Within DD-r²SCAN, interstitial Rh in alpha-Al2O3 (R-3c) (net spin 0 μB at charge +3 and 1 μB at charge +2, in a metastable form at charge +2) (remark: such barriers missed their lab check, and real ones can be far lower) is found to have a ΔEb for e⁻ capture (Marcus), initial charge state +3 of 2.28 eV, a height of the crossing point above the initial-state minimum in the configuration coordinate diagram, hole capture at q = +2 of 1.53 eV and a ΔEb for h⁺ capture (Marcus), initial charge state +2 of 1.19 eV.

Se on O's site in InGaZnO4 (P2/m) (with its cations ordered, on the O site with 2 Ga + 2 Zn neighbours at a mean 2.03 Å, net spin 1 μB at charge +3 and 0 μB at charge +2, in a metastable form at charge +3) was studied in DD-r²SCAN (remark: one charge is never the lowest (negative U); the carrier changes its orbital on the way; such barriers missed their lab check, and real ones can be far lower), where its ΔEb for e⁻ capture (Marcus), initial charge state +3 equals 1.40 eV, its height of the crossing point above the initial-state minimum in the configuration coordinate diagram, hole capture at q = +2 equals 0.10 eV and its ΔEb for h⁺ capture (Marcus), initial charge state +2 equals 0.11 eV.

Within DD-r²SCAN, an O interstitial paired with a Si vacancy (O_i–V_Si) in silicon-I (total magnetic moment 1 μB for q = +1 and 0 μB for q = 0) (remark: a lower electronic state was found; other motions may carry the capture; from an extrapolated curve; such barriers missed their lab check, and real ones can be far lower) is found to have a ΔEb for e⁻ capture (Marcus), initial charge state +1 of 0.27 eV.

An O interstitial paired with a H interstitial (O_i–H_i) in β-silicon nitride (spin-polarized, total moment 1 μB at charge state 0 and 0 μB at charge state -1, not the lowest-energy structure but a metastable one at charge state -1) was studied in hybrid DFT (HSE06) (remark: one charge is never the lowest (negative U); from an extrapolated curve; such barriers missed their lab check, and real ones can be far lower), where its ΔEb for e⁻ capture (Marcus), initial charge state 0 equals 1.69 eV, its height of the crossing point above the initial-state minimum in the configuration coordinate diagram, hole capture at q = -1 equals 0.00 eV and its ΔEb for h⁺ capture (Marcus), initial charge state -1 equals 0.00 eV.

Within DFT (r2SCAN), interstitial Fe in alpha-quartz SiO2 (P3221) (net spin 4 μB at charge 0 and 3 μB at charge -1) (remark: the spin is unsure; the carrier changes its orbital on the way; one vibration describes it poorly; such barriers missed their lab check, and real ones can be far lower) is found to have a ΔEb for e⁻ capture (Marcus), initial charge state 0 of 0.01 eV.

Within hybrid DFT (HSE06), a W interstitial (W_i) in wurtzite gallium(III) nitride (spin-polarized, total moment 0 μB at charge state +4 and 1 μB at charge state +3, not the lowest-energy structure but a metastable one at charge state +3) (remark: the carrier changes its orbital on the way; such barriers missed their lab check, and real ones can be far lower) is found to have a ΔEb for e⁻ capture (Marcus), initial charge state +4 of 0.23 eV, a height of the crossing point above the initial-state minimum in the configuration coordinate diagram, hole capture at q = +3 of 0.08 eV and a ΔEb for h⁺ capture (Marcus), initial charge state +3 of 0.06 eV.

Sc substituting for Si (Sc_Si) in 4H-silicon carbide (quasi-cubic Si site, spin moment 1 μB in charge state 0 and 0 μB in charge state -1) was studied in DD-r²SCAN (remark: such barriers missed their lab check, and real ones can be far lower), where its ΔEb for h⁺ capture (Marcus), initial charge state -1 equals 0.03 eV.

Within DD-r²SCAN, S on O's site in bixbyite In2O3 (Ia-3) (net spin 0 μB at charge +2 and 1 μB at charge +1) (remark: a lower electronic state was found; one charge is never the lowest (negative U); the host also self-traps holes; from an extrapolated curve; such barriers missed their lab check, and real ones can be far lower) is found to have a ΔEb for h⁺ capture (Marcus), initial charge state +1 of 0.00 eV.

Interstitial H next to interstitial H in monoclinic HfO2 (P21/c) (net spin 0 μB at charge 0 and 1 μB at charge -1) was studied in DD-r²SCAN (remark: one charge is never the lowest (negative U); one vibration describes it poorly; from an extrapolated curve; such barriers missed their lab check, and real ones can be far lower), where its ΔEb for e⁻ capture (Marcus), initial charge state 0 equals 0.12 eV.

Within HISS, the La vacancy (V_La) in hexagonal lanthana (P-3m1, trigonal) (total magnetic moment 1 μB for q = -2 and 0 μB for q = -3) (remark: one charge is never the lowest (negative U); from an extrapolated curve; such barriers missed their lab check, and real ones can be far lower) is found to have a ΔEb for e⁻ capture (Marcus), initial charge state -2 of 1.89 eV.

The O vacancy (V_O) in wurtzite zinc(II) oxide (total magnetic moment 1 μB for q = +1 and 0 μB for q = 0) was studied in DFT (r2SCAN) (remark: one charge is never the lowest (negative U); from an extrapolated curve; such barriers missed their lab check, and real ones can be far lower), where its ΔEb for e⁻ capture (Marcus), initial charge state +1 equals 0.00 eV, its height of the crossing point above the initial-state minimum in the configuration coordinate diagram, hole capture at q = 0 equals 0.07 eV and its ΔEb for h⁺ capture (Marcus), initial charge state 0 equals 0.07 eV.

Within DFT (r2SCAN), a N interstitial (N_i) in beta-gallium(III) oxide (C2/m, monoclinic) (total magnetic moment 1 μB for q = +4 and 0 μB for q = +3) (remark: the same atoms are lower as another defect; one charge would lose its carrier to a band; the host also self-traps holes; from an extrapolated curve; such barriers missed their lab check, and real ones can be far lower) is found to have a ΔEb for h⁺ capture (Marcus), initial charge state +3 of 0.69 eV.

Within DFT (r2SCAN), Ag on Ti's site in rutile TiO2 (P42/mnm) (net spin 0 μB at charge +1 and 1 μB at charge 0) (remark: the same atoms are lower as another defect; depends on the cell's size; such barriers missed their lab check, and real ones can be far lower) is found to have a ΔEb for e⁻ capture (Marcus), initial charge state +1 of 0.65 eV.

Within DFT (r2SCAN), Mo substituting for Zr (Mo_Zr) in monoclinic zirconium dioxide (total magnetic moment 1 μB for q = +1 and 2 μB for q = 0) (remark: such barriers missed their lab check, and real ones can be far lower) is found to have a ΔEb for e⁻ capture (Marcus), initial charge state +1 of 0.36 eV.

Within HISS, interstitial H in zinc-blende SiGe (F-43m) (an ordered alloy, net spin 1 μB at charge 0 and 0 μB at charge -1) (remark: one charge is never the lowest (negative U); other motions may carry the capture; such barriers missed their lab check, and real ones can be far lower) is found to have a ΔEb for h⁺ capture (Marcus), initial charge state -1 of 0.02 eV.

Within DFT (r2SCAN), Mg substituting for Hf (Mg_Hf) in HZO (HfZrO4) (Pc, monoclinic) (total magnetic moment 1 μB for q = -1 and 0 μB for q = -2) (remark: one charge is never the lowest (negative U); from an extrapolated curve; such barriers missed their lab check, and real ones can be far lower) is found to have a ΔEb for e⁻ capture (Marcus), initial charge state -1 of 2.35 eV.